Computed values

Crystal, Symmetry, Case, Method, Remark, Result
"chlorine-terminated monoclinic HfO₂(1̄11) (2.3 terminal Cl/nm², 6.9 bridging Cl/nm²)", -, "surface Hf atom (bonded to 4 O and 3 Cl, and to F of the adsorbate; 2.0 Å below the adsorbate-free surface's top heavy atom) beside reacted HF (split into F (on Hf) and H (on Cl)), surface coverage 0.76 nm⁻²", r²SCAN+rVV10, other products may be lower, Hf-O bond length (min) 2.00 Å; d_max(Hf–O) 2.24 Å; Hf-Cl bond length (min) 2.57 Å; d_max(Hf–Cl) 3.05 Å; length of the Hf-F bond to the adsorbed species 2.20 Å
"substrate-free cubic CeO₂ film (Fm-3m fluorite phase, (111) orientation, 5 cation layers)", -, "O → 2 Cl substitution, 1 per 51 Å² on each side", r²SCAN+rVV10, not checked against measurements, avg. bond length of surface Cl (CN = 3) 2.99 Å; mean Bader charge of 3-coordinate chlorine at the surface -0.67 e; avg. bond length of surface O (CN = 3) 2.25 Å; mean Bader charge of 3-coordinate oxygen at the surface -1.13 e; avg. bond length of surface O (CN = 4) 2.36 Å; mean Bader charge of 4-coordinate oxygen at the surface -1.18 e
"gallium zinc oxide (amorphous, 1 Ga per 5 Zn)", -, "Zn atom (bonded to 4 O; 3.50 Å from the defect) at interstitial H (charge +1; as a hydroxyl; nearest metals Ga at 2.5 Å, Zn at 2.6 Å, Zn at 2.9 Å, Zn at 2.9 Å and Zn at 3.0 Å)", r²SCAN, such values missed their lab check; a learned potential made the glass, C_Q (e²qQ/h) of ⁶⁷Zn -13.1 MHz; asymmetry parameter η of the electric field gradient tensor 0.82
cubic yttrium oxide, -, "vacancy-Ge pair (VO–GeY), charge 0, spin 1/2, on the Y site with 6 O at a mean 2.28 Å, about C1 symmetry, nucleus: Ge with 2 O at 1.92 Å, part of the defect and with the most spin", r²SCAN on HSE06 geometries, this charge is never the stable one; the isotropic part lacks core polarization, ⁷³Ge Fermi contact hyperfine interaction -212 MHz; ⁷³Ge dipolar hyperfine constant T (A∥ = a_iso + 2T) -17.8 MHz
the reaction NH3* → NH2* + H* on Ru(0001) precovered with 9.8 CO per nm², -, 1.02 nm² cell, optB88-vdW//rev-vdW-DF2, not checked against measurements, ΔE_rxn (species adsorbed separately) 0.50 eV
RuCp2 adsorbed on amorphous Si3N4 with 4.3 F and 4.3 NH per nm², -, 0.86 intact molecules per nm², r²SCAN+rVV10, "one small patch, and a learned potential made the glass; the surface is metastable, as it has a lower form", slab deformation energy 0.01 eV; adsorbate preparation energy 0.01 eV; interaction energy between the distorted adsorbate and distorted surface -0.66 eV; non-local dispersion part of the adsorption energy -0.44 eV
wurtzite aluminum nitride, -, "H-Ca pair (Hᵢ–Ca_Al), spin state with total moment 0 μB for defect charge 0 and 1 μB for defect charge -1, metastable form of the defect at charge -1", HSE06 + one-dimensional multiphonon theory, "one charge is never the lowest (negative U); one vibration describes it poorly; from an extrapolated curve; such values missed their lab check badly, and real capture can be far faster", "electron capture cross-section σn at room temperature via direct multiphonon emission, defect charge q = 0 before capture 4.6e-23 cm²; electron capture cross-section σn at 450 K via direct multiphonon emission, defect charge q = 0 before capture 5.3e-21 cm²; electron trapping coefficient at room temperature via direct multiphonon emission, trap charge state 0 prior to capture 9.8e-16 cm³/s; local Arrhenius activation energy of the electron-capture cross-section σn at about 300 K, trap charge 0 before capture 0.29 eV"
(100)-oriented Si₀.₅Ge₀.₅ in the 2×1 dimer reconstruction with one chemisorbed H at every dimer atom, -, "Cl atom (in Cl3Si; bonded to Si; one of 3 alike) of the adsorbed product of the step Si-H* + SiCl4 → Si-SiCl3* + HCl, surface coverage 0.82 nm⁻²", PBEsol ΔSCF on r²SCAN+rVV10 geometries, "its lab check passed, but had no case like this; one random arrangement of the alloy; the product may have lower forms", "EB(Cl 2p3/2) (adsorbate-free surface E_vac = 0, calibrated to one experimental line) 204.35 eV"
bare Al(111), -, "Sn atom (in C6H18N3Sn; bonded to 3 N, and to 2 Al of the surface) of reacted Sn(NMe2)4 (split into C6H18N3Sn (on Al) and C2H6N (on Al)), coverage 0.91 per nm²", PBEsol ΔSCF on r²SCAN+rVV10 geometries, not checked against measurements; other products may be lower, "core-level Sn 3d5/2 binding-energy shift (relative to Sn bonded to 4 N in gaseous Sn(NMe2)4, after adding the adsorbate-free surface's work function) -2.28 eV"
H_i near the Al₂O₃/4H-SiC(0001) interface, -, "2.4 Å into the amorphous Al₂O₃ from interface 2, the C face, (0001̄), of 4H-SiC against Al₂O₃, bonded to 1 O at charge +1, bonded to 2 Al at charge -1", r²SCAN, "one site in one model; the H stays a proton, with its electrons on the stack's own atoms; its depth differs with its charge; the same calculation in HSE06 missed its lab check", effective correlation energy U_eff at charge state 0 -4.39 eV
HZO (HfZrO₄), Pc, "H-vacancy pair (Hᵢ–v_O), on the O sublattice with 2 Hf and 1 Zr neighbours, average bond length 2.11 Å, total magnetization 0 μB for q = +3 and 1 μB for q = +2", HSE, "one charge is never the lowest (negative U); the pair isn't bound at some charges; such barriers missed their lab check, and real ones can be far lower", "Marcus-theory energy barrier to electron capture, initial charge +3 0.10 eV"
low quartz (silica), -, "Ge-Ga pair (GeSi–GaSi), charge +1, spin 1, about C1 symmetry, nucleus: O with 2 Si at 1.59 to 1.64 Å, 4.88 Å from the atom with the most spin", r²SCAN on HSE06 geometries, -, e²qQ/h for ¹⁷O -4.68 MHz; integrated spin magnetization in the atom's Voronoi volume 0.081 electrons
wurtzite zinc oxide, P6₃mc, "vacancy-Cu pair (VO–CuZn), charge 0, spin 1/2, about Cs symmetry, nucleus: Zn with 4 O at 1.96 to 2.00 Å, 3.22 Å from the atom with the most spin, mean of 2 alike", HSE, this charge is never the stable one, eQV_zz/h (⁶⁷Zn) -4.49 MHz; ηQ 0.46; integrated spin magnetization in the atom's Voronoi volume 0.001 electrons; d-projected spin magnetization within the atom's PAW sphere 0.001 electrons
"vacancy on an O site with Cl incorporated, near the interface of Al₂O₃ on In₀.₅Ga₀.₅As(001) with As termination", -, "located 1.0 Å into the amorphous Al₂O₃ film from interface 1, the upper As-terminated (001) In₀.₅Ga₀.₅As surface", r²SCAN, one site in one model; one charge is only metastable; the glass itself may hold the carrier; the defect moves or rebonds away from this site; includes a wider rearrangement of the stack; the same calculation in HSE06 missed its lab check, "trap energy ET − EV for the +1/-1 transition, with respect to the In₀.₅Ga₀.₅As valence band 0.41 eV; trap energy ET − EV for the 0/-1 transition, with respect to the In₀.₅Ga₀.₅As valence band 0.20 eV"
"near-interface Si vacancy, Hf₀.₅Zr₀.₅O₂/SiO₂ on (001) Si", -, "1.7 Å deep on the Si side of interface 1, upper Si(001)/SiO₂, 4-fold Si-bonded site, Fermi level at the valence-band maximum of Si, relative to Si", HSE, one site in one model; the defect moves or rebonds away from this site; not checked against measurements, formation energy of the +2 charge state 3.18 eV
Cu2O, Pn-3m, "Cl on O's site, net spin 0 μB at charge +1 and 1 μB at charge 0", HSE, it has rearranged away from the named sites; one charge is never the lowest (negative U); one vibration describes it poorly; from an extrapolated curve; such values missed their lab check, "Huang–Rhys factor in charge state 0, starting from the geometry of charge state +1 53"